Calculated properties

a-TiTaZrOx (Ti:Ta:Zr = 50:26:24) by r²SCAN+rVV10 (remark: a learned potential made the glass) => harmonic heat capacity (100 K) 0.171 J/(g K), harmonic heat capacity (150 K) 0.270 J/(g K), harmonic heat capacity (200 K) 0.348 J/(g K), harmonic heat capacity (250 K) 0.408 J/(g K), harmonic heat capacity (300 K) 0.451 J/(g K), harmonic heat capacity (400 K) 0.508 J/(g K)
a-As–Te (22 at.% As and 78 at.% Te) by r²SCAN+rVV10 (remark: a learned potential made the glass) => harmonic heat capacity (500 K) 0.213 J/(g K), harmonic heat capacity (600 K) 0.214 J/(g K)
a-ZrAlHfYOx (Zr:Al:Hf:Y = 47:31:11:11) by r²SCAN+rVV10 (remark: a learned potential made the glass) => harmonic heat capacity (500 K) 0.560 J/(g K), harmonic heat capacity (600 K) 0.582 J/(g K)
a-HfYAlTiOx (Hf:Y:Al:Ti = 54:24:11:11) by r²SCAN+rVV10 (remark: a learned potential made the glass) => harmonic heat capacity (500 K) 0.404 J/(g K), harmonic heat capacity (600 K) 0.418 J/(g K)
W–Ti metallic glass (72 at.% W and 28 at.% Ti) by r²SCAN (remark: a learned potential made the glass; some cells are partly ordered) => harmonic heat capacity (100 K) 0.113 J/(g K), harmonic heat capacity (150 K) 0.140 J/(g K), harmonic heat capacity (200 K) 0.152 J/(g K), harmonic heat capacity (250 K) 0.158 J/(g K), harmonic heat capacity (300 K) 0.162 J/(g K), harmonic heat capacity (400 K) 0.166 J/(g K)
a-SiN (atomic ratio Si:N = 45:55, mass density 3.076 g cm⁻³) by r²SCAN+rVV10 (remark: a learned potential made the glass) => harmonic heat capacity (100 K) 0.153 J/(g K), harmonic heat capacity (150 K) 0.306 J/(g K), harmonic heat capacity (200 K) 0.452 J/(g K), harmonic heat capacity (250 K) 0.581 J/(g K), harmonic heat capacity (300 K) 0.690 J/(g K), harmonic heat capacity (400 K) 0.851 J/(g K)
amorphous Zn41In38Sn21 oxide by r²SCAN+rVV10 (remark: a learned potential made the glass) => harmonic heat capacity (500 K) 0.463 J/(g K), harmonic heat capacity (600 K) 0.476 J/(g K)
a-Ge–Se (49 at.% Ge and 51 at.% Se) by r²SCAN+rVV10 (remark: a learned potential made the glass) => harmonic heat capacity (500 K) 0.323 J/(g K), harmonic heat capacity (600 K) 0.325 J/(g K)
a-SiCN (atomic ratio Si:C:N = 64:26:10, mass density 2.417 g cm⁻³) by r²SCAN+rVV10 (remark: a learned potential made the glass) => harmonic heat capacity (100 K) 0.220 J/(g K), harmonic heat capacity (150 K) 0.392 J/(g K), harmonic heat capacity (200 K) 0.537 J/(g K), harmonic heat capacity (250 K) 0.652 J/(g K), harmonic heat capacity (300 K) 0.741 J/(g K), harmonic heat capacity (400 K) 0.863 J/(g K)
amorphous Al77Ge13B10 oxide by r²SCAN+rVV10 (remark: a learned potential made the glass) => harmonic heat capacity (100 K) 0.211 J/(g K), harmonic heat capacity (150 K) 0.371 J/(g K), harmonic heat capacity (200 K) 0.512 J/(g K), harmonic heat capacity (250 K) 0.628 J/(g K), harmonic heat capacity (300 K) 0.722 J/(g K), harmonic heat capacity (400 K) 0.853 J/(g K)
a-Hf-Al-O-N (cation ratio Hf:Al = 57:43, N/(N+O) = 0.21) by r²SCAN+rVV10 (remark: a learned potential made the glass) => harmonic heat capacity (100 K) 0.127 J/(g K), harmonic heat capacity (150 K) 0.196 J/(g K), harmonic heat capacity (200 K) 0.254 J/(g K), harmonic heat capacity (250 K) 0.300 J/(g K), harmonic heat capacity (300 K) 0.335 J/(g K), harmonic heat capacity (400 K) 0.382 J/(g K)
a-In-Zn-Ga-O (cation ratio In:Zn:Ga = 55:39:6) by r²SCAN+rVV10 (remark: a learned potential made the glass) => harmonic heat capacity (500 K) 0.462 J/(g K), harmonic heat capacity (600 K) 0.474 J/(g K)
a-As–Sb–Se (18 at.% As, 24 at.% Sb and 58 at.% Se) by r²SCAN+rVV10 (remark: a learned potential made the glass) => harmonic heat capacity (100 K) 0.209 J/(g K), harmonic heat capacity (150 K) 0.243 J/(g K), harmonic heat capacity (200 K) 0.258 J/(g K), harmonic heat capacity (250 K) 0.266 J/(g K), harmonic heat capacity (300 K) 0.271 J/(g K), harmonic heat capacity (400 K) 0.275 J/(g K)
a-Si–N–O (58 at.% Si, 33 at.% N and 9 at.% O, mass density 2.595 g cm⁻³) by r²SCAN+rVV10 (remark: a learned potential made the glass) => harmonic heat capacity (100 K) 0.221 J/(g K), harmonic heat capacity (150 K) 0.382 J/(g K), harmonic heat capacity (200 K) 0.518 J/(g K), harmonic heat capacity (250 K) 0.629 J/(g K), harmonic heat capacity (300 K) 0.717 J/(g K), harmonic heat capacity (400 K) 0.842 J/(g K)
amorphous W70Si30 by r²SCAN (remark: a learned potential made the glass) => harmonic heat capacity (500 K) 0.175 J/(g K), harmonic heat capacity (600 K) 0.177 J/(g K)
a-Hf-Al-O-N (cation ratio Hf:Al = 93:7, N/(N+O) = 0.5) by r²SCAN+rVV10 (remark: a learned potential made the glass) => harmonic heat capacity (100 K) 0.109 J/(g K), harmonic heat capacity (150 K) 0.158 J/(g K), harmonic heat capacity (200 K) 0.198 J/(g K), harmonic heat capacity (250 K) 0.228 J/(g K), harmonic heat capacity (300 K) 0.251 J/(g K), harmonic heat capacity (400 K) 0.280 J/(g K)
Co–Hf–Sc–B metallic glass (55 at.% Co, 18 at.% Hf, 5 at.% Sc and 22 at.% B) by r²SCAN (remark: a learned potential made the glass) => harmonic heat capacity (100 K) 0.173 J/(g K), harmonic heat capacity (150 K) 0.234 J/(g K), harmonic heat capacity (200 K) 0.271 J/(g K), harmonic heat capacity (250 K) 0.295 J/(g K), harmonic heat capacity (300 K) 0.310 J/(g K), harmonic heat capacity (400 K) 0.329 J/(g K)
amorphous Ge37Sb14Te49 by r²SCAN+rVV10 (remark: a learned potential made the glass) => harmonic heat capacity (100 K) 0.186 J/(g K), harmonic heat capacity (150 K) 0.209 J/(g K), harmonic heat capacity (200 K) 0.219 J/(g K), harmonic heat capacity (250 K) 0.225 J/(g K), harmonic heat capacity (300 K) 0.227 J/(g K), harmonic heat capacity (400 K) 0.230 J/(g K)
a-HfTaOx (Hf:Ta = 61:39) by r²SCAN+rVV10 (remark: a learned potential made the glass) => harmonic heat capacity (100 K) 0.119 J/(g K), harmonic heat capacity (150 K) 0.175 J/(g K), harmonic heat capacity (200 K) 0.219 J/(g K), harmonic heat capacity (250 K) 0.252 J/(g K), harmonic heat capacity (300 K) 0.277 J/(g K), harmonic heat capacity (400 K) 0.310 J/(g K)
Ni–Co–P metallic glass (82 at.% Ni, 12 at.% Co and 6 at.% P) by r²SCAN (remark: a learned potential made the glass; some cells are partly ordered) => harmonic heat capacity (100 K) 0.240 J/(g K), harmonic heat capacity (150 K) 0.322 J/(g K), harmonic heat capacity (200 K) 0.364 J/(g K), harmonic heat capacity (250 K) 0.387 J/(g K), harmonic heat capacity (300 K) 0.401 J/(g K), harmonic heat capacity (400 K) 0.416 J/(g K)
amorphous Ge44Sb20As6Te30 by r²SCAN+rVV10 (remark: a learned potential made the glass) => harmonic heat capacity (500 K) 0.248 J/(g K), harmonic heat capacity (600 K) 0.249 J/(g K)
amorphous Hf74Al26 oxynitride with 34% N by r²SCAN+rVV10 (remark: a learned potential made the glass) => harmonic heat capacity (500 K) 0.347 J/(g K), harmonic heat capacity (600 K) 0.361 J/(g K)
amorphous Ta39Ti29B24Nb8 by r²SCAN (remark: a learned potential made the glass) => harmonic heat capacity (500 K) 0.249 J/(g K), harmonic heat capacity (600 K) 0.253 J/(g K)
amorphous Fe82B12Ga6 by r²SCAN (remark: a learned potential made the glass) => harmonic heat capacity (500 K) 0.464 J/(g K), harmonic heat capacity (600 K) 0.471 J/(g K)
a-SnGaGeOx (Sn:Ga:Ge = 57:23:20) by r²SCAN+rVV10 (remark: a learned potential made the glass) => harmonic heat capacity (500 K) 0.494 J/(g K), harmonic heat capacity (600 K) 0.512 J/(g K)
amorphous Al71Hf29 oxide by r²SCAN+rVV10 (remark: a learned potential made the glass) => harmonic heat capacity (100 K) 0.153 J/(g K), harmonic heat capacity (150 K) 0.252 J/(g K), harmonic heat capacity (200 K) 0.338 J/(g K), harmonic heat capacity (250 K) 0.408 J/(g K), harmonic heat capacity (300 K) 0.462 J/(g K), harmonic heat capacity (400 K) 0.535 J/(g K)
a-Hf-Al-O-N (cation ratio Hf:Al = 90:10, N/(N+O) = 0.45) by r²SCAN+rVV10 (remark: a learned potential made the glass) => harmonic heat capacity (100 K) 0.111 J/(g K), harmonic heat capacity (150 K) 0.162 J/(g K), harmonic heat capacity (200 K) 0.202 J/(g K), harmonic heat capacity (250 K) 0.234 J/(g K), harmonic heat capacity (300 K) 0.257 J/(g K), harmonic heat capacity (400 K) 0.288 J/(g K)
amorphous Hf39Zr27La26Al8 oxynitride with 42% N by r²SCAN+rVV10 (remark: a learned potential made the glass) => harmonic heat capacity (500 K) 0.363 J/(g K), harmonic heat capacity (600 K) 0.374 J/(g K)
a-ZrTaHfOx (Zr:Ta:Hf = 48:42:10) by r²SCAN+rVV10 (remark: a learned potential made the glass) => harmonic heat capacity (500 K) 0.410 J/(g K), harmonic heat capacity (600 K) 0.425 J/(g K)
a-Hf-La-Zr-O-N (cation ratio Hf:La:Zr = 51:37:12, N/(N+O) = 0.46) by r²SCAN+rVV10 (remark: a learned potential made the glass) => harmonic heat capacity (500 K) 0.320 J/(g K), harmonic heat capacity (600 K) 0.329 J/(g K)
Fe–Co–Ta–B metallic glass (49 at.% Fe, 27 at.% Co, 18 at.% Ta and 6 at.% B) by r²SCAN (remark: a learned potential made the glass) => harmonic heat capacity (100 K) 0.181 J/(g K), harmonic heat capacity (150 K) 0.238 J/(g K), harmonic heat capacity (200 K) 0.268 J/(g K), harmonic heat capacity (250 K) 0.285 J/(g K), harmonic heat capacity (300 K) 0.296 J/(g K), harmonic heat capacity (400 K) 0.307 J/(g K)
a-HfTiZrYOx (Hf:Ti:Zr:Y = 31:27:27:15) by r²SCAN+rVV10 (remark: a learned potential made the glass) => harmonic heat capacity (500 K) 0.474 J/(g K), harmonic heat capacity (600 K) 0.490 J/(g K)